Sr2Pd2Ga (space group Fdd2)
functional: r²SCAN
bare plasma frequency ω_pl: 2.37 eV
rms Fermi velocity ⟨v_F²⟩^(1/2): 3.07 ×10⁵ m/s
ρ·λ: 31.6 ×10⁻¹⁶ Ω m²
ω_p,min: 1.96 eV
ω_p,max: 2.73 eV
figure of merit ρλ along the optimal transport axis: 24.2 ×10⁻¹⁶ Ω m²